Computed values

r2SCAN predicts that tetragonal Sc$_2$TiAl [P4/mmm, tetragonal] has an unscreened Drude plasma energy of 3.08 eV, a smallest principal Drude plasma energy ħω_p of 2.85 eV, an energy of the lowest-lying plasmon of 14.35 eV, a LSPR quality factor −ε′/ε″ (λ = 633 nm) of 0.30, a solar energy absorption of an opaque layer of 43 % and a daylight transmittance of a 10 nm film of 30 %.

r2SCAN gives Sr2RhPuO6 [P21/c] a distance between the nearest rhodium and oxygen atoms of 2.04 angstrom, a distance between the nearest plutonium and oxygen atoms of 2.12 angstrom and a distance between the nearest strontium and oxygen atoms of 2.52 angstrom.

r2SCAN gives monoclinic SrAu(SeO$_3$)$_2$ [C2/c, monoclinic] a net spin moment of 0.00 μ_B/atom.

r²SCAN+U predicts that Cr4OF11 [C2] has a m$_h$* along [10−1] of 39 m0.

HSE06 gives monoclinic Zn$_4$SiS$_6$ [Cc, monoclinic] a calculated E$_g$ of 2.86 eV.

r2SCAN predicts that Li23Sr6 [Fm-3m] has a ratio of absorption cross-section to particle volume for a small sphere suspended in water at wavelengths of 400 to 700 nm of 121 μm²/μm³ and a ratio of absorption cross-section to particle volume for a small sphere suspended in water at wavelengths of 700 to 1350 nm of 2.1 μm²/μm³.

r2SCAN predicts that hexagonal Ti$_6$Si$_2$B [P-62m, hexagonal] has an electronic density of states at the Fermi level N(E$_F$) of 0.52 per eV per atom.

r2SCAN gives Ca2Bi4Ti5O18 [Aea2] a 2p-projected electron count per O site in the occupied bands of 5.0 and an occupied O 2p band center relative to the valence band maximum of -2.38 eV.